Crystal  Symmetry  Functional  Result  experiment
Hf2Pd9Sb  P4/mmm  r2SCAN meta-GGA  plasma frequency 2.51 eV; rms Fermi velocity 3.69 ×10⁵ m/s; resistivity times mean free path 31.4 ×10⁻¹⁶ Ω m²; lowest plasma frequency 1.72 eV; highest plasma frequency 2.82 eV; resistivity times mean free path along best axis 24.8 ×10⁻¹⁶ Ω m²  -
Y2Ir5InB2  P4/mbm  r2SCAN meta-GGA  volume 15.0 Å³ per atom  -
monoclinic AgMn3H2As3O12  C2/c  r2SCAN+U  electron mass (at 16° from the normal to the bc plane) 0.40 m_e; electron mass (across that direction) 0.42 m_e  -
ZrNi9Sn2  P4/mmm  r2SCAN meta-GGA  resistivity times mean free path along worst axis 35.0 ×10⁻¹⁶ Ω m²  -
Zn4MnSe5  I-4  HSE06 hybrid DFT  computed band gap 2.61 eV  -
monoclinic C12H16N4Na  C2/c  r2SCAN+rVV10  shear modulus 4.5 GPa; Young's modulus 11.8 GPa; Poisson ratio 0.33; density 1.31 g/cm³; hydrostatic bulk modulus 10.8 GPa; universal anisotropy index 4.4  -
PdSb2  Pnnm  r2SCAN meta-GGA  shear modulus 34.8 GPa; Young's modulus 92.8 GPa; Poisson ratio 0.33; density 8.10 g/cm³; hydrostatic bulk modulus 93.0 GPa; universal anisotropy index 1.4  PdSb2 (pyrite, Pa-3): density = 8.625 g/cm³ (298 K)
tetragonal PdNi2La2  P4/mbm  r2SCAN meta-GGA  quadrupole coupling size (Ni) 24.9 MHz; highest NQR line (Ni) 12.5 MHz; field gradient Vzz (Pd) 7.71 ×10²¹ V/m²; field gradient's asymmetry (Pd) 0.00; quadrupole coupling size (Pd) 123 MHz; highest NQR line (Pd) 36.9 MHz  -